Calculated properties

At the r²SCAN+rVV10 level, C₁₁H₉ClN₂ in P1̄ shows an occupation n_2p per C atom of 2.8, an occupied C 2p band center relative to the valence band maximum of -5.56 eV, an occupation n_1s per H atom of 0.7, an occupied H 1s band center relative to the valence band maximum of -6.72 eV, an occupation n_2p per N atom of 3.7 and an occupied N 2p band center relative to the valence band maximum of -5.23 eV. At the r²SCAN+rVV10 shifted to the HSE06 gap level, Li₂InBr₃ in P4̄m2 shows a threshold energy for direct absorption of 1 per micrometer of 3.88 eV, a theoretical excess of the optical onset over the energy gap of 0.30 eV, a threshold energy for direct absorption of 10 per micrometer of 4.06 eV, a direct absorption coefficient at 589 nm of 0.00 per μm and an ideal solar cell efficiency η (thickness L = 0.5 μm, direct absorption) of 0.1 %. At the DFT (r2SCAN) level, HgIn₂F₂ in I4/mmm shows an atomic volume of 21 Å³ per atom. At the r²SCAN+rVV10 level, C₆H₁₀N₃O₆PZn in P1̄ shows a single-crystal elastic constant C45 of 2.6 GPa, a single-crystal elastic constant C46 of 0.9 GPa and a single-crystal elastic constant C56 of -1.9 GPa. According to DFT (r2SCAN), Nb₃Ni₂Pt₃ in Immm has a mean Bader charge on niobium atoms of 1.24 e, a mean Bader charge on nickel atoms of -0.21 e and a mean Bader charge on platinum atoms of -1.10 e. At the r²SCAN+rVV10 level, C₁₆H₁₀Br₂O₃ in P1̄ shows an atomic volume of 12 Å³ per atom. At the r²SCAN+rVV10 level, BiNi₂Te₃ in R3̄m shows a ħω_p of 4.23 eV, an RMS Fermi velocity of 6.02 ×10⁵ m/s, a bulk resistivity × electron mean free path of 18.2 ×10⁻¹⁶ Ω m², a minimum unscreened plasma frequency of 3.06 eV, a max. plasma freq. of 4.71 eV and a product of resistivity and electron mean free path along the most favourable axis of 15.0 ×10⁻¹⁶ Ω m². According to DFT (r2SCAN), Ba₂Pd₅Si₄ in Fmmm has a ΔHf of -0.7 eV/atom. According to DFT (r2SCAN), GdRu2SiC in Cmcm has a Vzz(Gd) of -2.85 ×10²¹ V/m², a η of the EFG at Gd of 0.22, a modulus of the gadolinium nuclear quadrupole coupling e²Qq/h of 87.4 MHz, a maximum gadolinium nuclear quadrupole resonance (NQR) frequency of 44.1 MHz, a Vzz(Ru) of -8.12 ×10²¹ V/m² and a η of the EFG at Ru of 0.48. According to DFT (r2SCAN), BaAl₂ in Fd3̄m has a dNN(Al–Al) of 3.01 Å and a NN Ba–Al separation of 3.53 Å. At the DFT (r2SCAN) level, La₂Rh₃Ir₂B₄ in Fmmm shows a modulus of the boron nuclear quadrupole coupling e²Qq/h of 0.435 MHz and a maximum boron nuclear quadrupole resonance (NQR) frequency of 0.225 MHz. According to r²SCAN+rVV10, Ni₂GaTe₃ in P3̄m1 has an intensity reflection coefficient at 450 nm of 52 %, an intensity reflection coefficient at 550 nm of 60 %, an intensity reflection coefficient at 633 nm of 64 % and an intensity reflection coefficient at 650 nm of 64 %.